ScV₅C₅ (P2/m, monoclinic)
functional: r²SCAN
rigidity modulus: 168 GPa
Young's modulus of elasticity: 402 GPa

BaTiW₂₉Al₄Ge₂B₃₂ (Cmmm, orthorhombic)
functional: r²SCAN
rigidity modulus: 139 GPa
Young's modulus of elasticity: 340 GPa

Ca₁₂Ga₈Al₃Si₁₂AsN₃₆ (P1, triclinic)
functional: r²SCAN
rigidity modulus: 83 GPa
Young's modulus of elasticity: 214 GPa

Ba2La3Al2O9 (I4/mmm)
functional: r²SCAN
rigidity modulus: 70 GPa
Young's modulus of elasticity: 176 GPa

PbTa₂PS₂ (P6̄m2, hexagonal)
functional: r²SCAN
rigidity modulus: 34 GPa
Young's modulus of elasticity: 91 GPa

glaserite K₁.₅Na₀.₅SO₄
functional: r²SCAN
rigidity modulus: 23 GPa
Young's modulus of elasticity: 58 GPa

Cs7Zn12GaSe16 (P1)
functional: r²SCAN+rVV10
rigidity modulus: 16 GPa
Young's modulus of elasticity: 40 GPa

Ni₅Fe₄S₄ (I4/m, tetragonal)
functional: r²SCAN
rigidity modulus: 39 GPa
Young's modulus of elasticity: 99 GPa

PbMn2O5 (P-1)
functional: r²SCAN+U+rVV10
rigidity modulus: 39 GPa
Young's modulus of elasticity: 101 GPa

RbBe₂I₅ (P31m, trigonal)
functional: r²SCAN+rVV10
rigidity modulus: 8 GPa
Young's modulus of elasticity: 19 GPa

CuSiO₃ (P6̄2m, hexagonal)
functional: r²SCAN+U+rVV10
rigidity modulus: 36 GPa
Young's modulus of elasticity: 93 GPa

ThFeGe₂ (P2₁/m, monoclinic)
functional: r²SCAN
rigidity modulus: 55 GPa
Young's modulus of elasticity: 141 GPa

Y₂W₃O₁₂ (R3̄c, rhombohedral)
functional: r²SCAN
rigidity modulus: 15 GPa
Young's modulus of elasticity: 41 GPa

CaV₂O₆ (Pbcn, orthorhombic)
functional: r²SCAN
rigidity modulus: 54 GPa
Young's modulus of elasticity: 139 GPa

ordered Mg₀.₅Cd₀.₅Te₀.₂₅S₀.₇₅ (Pmn2₁, orthorhombic)
functional: r²SCAN+rVV10
rigidity modulus: 16 GPa
Young's modulus of elasticity: 44 GPa

Co₄(H₂PO₃)(H₃PO₂)(H₂PO₂)₂Cl₅·3H₂O (P1, triclinic)
functional: r²SCAN+U+rVV10
rigidity modulus: 14 GPa
Young's modulus of elasticity: 36 GPa